Calculated properties

Crystal; Symmetry; System; Functional; Remark; Result
Nb3Ru5B2; P4/mbm; neutral B vacancy, 40-atom cell, from the pure elements; HSE06; doubtful: it includes the strain energy of another functional's geometry; formation energy 2.34 eV
In10N2AsP5Sb2; Pm; -; GGA-PBEsol; -; "mean distance from As to its 4 nearest neighbours 2.595 Å; mean distance from P to its 4 nearest neighbours 2.533 Å"
LaH2Cl; -; neutral H vacancy defect (VH) (6-fold site) in a sheet, supercell size: 72 atoms; WC; -; "net spin moment of the cell 1 μB; largest spin moment on one atom 0.228 μB"
ScFe4Al8; I4/mmm; -; PBEsol+DMFT; -; "largest lasting moment of a d shell in the paramagnet 0.941 μB; largest instantaneous moment of a d shell 1.896 μB"
RbSb; P212121; Sb-site Pb (PbSb) (7-fold site), substituted fraction x = 1/16; GGA-PBEsol; -; "net spin moment of the cell 0.967 μB; largest spin moment on one atom 0.197 μB"
Co2Si; Pnma; -; r²SCAN; -; "density of states within about 0.4 eV of the Fermi level 0.665 states/eV per atom; spin polarisation near the Fermi level -31.51 %; largest spin moment on one atom 1.071 μB"
Nb3WMo2; Cmmm; -; GGA-PBEsol; -; lowest optical phonon at the zone centre (negative if imaginary) 120.3 cm⁻¹
Ca3Mg2Al7; -; film, in (100) orientation,, thickness: approx. 14 Å, indexing: ordered cell; SCAN+rVV10; doubtful: a label or description may not fit the structure that was computed; density of states within about 0.2 eV of the Fermi level 0.399 states/eV per atom